| compound | symmetry | system | theory | remark | surface energy [J/m²] |
|---|---|---|---|---|---|
| LaRuIrP₂ | P4/nmm, no. 129 | (100) face, t_film = 4.2 Å | PBEsol | - | 1.61 |
| ErFe₂B₂ | I4/mmm, no. 139 | (100) face, t_film = 7.1 Å | MACE-MPA-0 (machine-learned potential) | - | 2.21 |
| ordered ScSe₀.₈S₀.₂ | I4/m, no. 87 | (100) face, t_film = 8.5 Å | rMS-RPBEl | doubtful: it includes the strain energy of another functional's geometry | 0.60 |
| Al₃P₂Sb | Imm2, no. 44 | (010) face, t_film = 12.1 Å | r²SCAN+D4 | doubtful: it includes the strain energy of another functional's geometry | 1.12 |
| LuAgTe₂ | P-42₁m, no. 113 | (001) face, t_film = 9.2 Å | AM05 | doubtful: it includes the strain energy of another functional's geometry | 0.31 |
| SrCa2Zn2 | Cmmm | (100) surface, 8.8 Å film | SCAN+rVV10 | doubtful: it includes the strain energy of another functional's geometry | 0.73 |
| ordered Mg₀.₄Cd₀.₆S | I-4m2, no. 119 | (100) face, t_film = 6.1 Å | r2SCAN | - | 0.57 |
| Rh4PtGa5 | P4/mmm | (110) surface, 4.1 Å film | PET-OMat-S (machine-learned potential) | - | 1.26 |
| SrTcO₃ | C2/m, no. 12 | (100) face, t_film = 6.1 Å | HSE06 | - | 0.45 |
| ordered Cd₀.₈Hg₀.₂Te | I-4m2, no. 119 | (100) face, t_film = 9.2 Å | PBEsol | - | 0.25 |
| RuPdP | F-43m, no. 216 | (110) face, t_film = 7.8 Å | PBEsol | - | 1.83 |
| MgAg₅Ga₆ | C2/m, no. 12 | (010) face, t_film = 4.4 Å | r²SCAN+D3(BJ)-ATM | - | 1.03 |
| HfMn4P2 | P42/mnm | (001) surface, 9.0 Å film | HSE06 | doubtful: it includes the strain energy of another functional's geometry | 2.92 |
| Sc₃CAs | Cmcm, no. 63 | (100) face, t_film = 5.3 Å | r²SCAN+SOC | doubtful: it includes the strain energy of another functional's geometry | 1.78 |
| V₅Mo₄Rh | P4/mmm, no. 123 | (101) face, t_film = 8.9 Å | PBEsol | - | 3.26 |
| Nb₄InC₂Se | P-6m2, no. 187 | (11-20) face, t_film = 6.5 Å | PBEsol | - | 2.26 |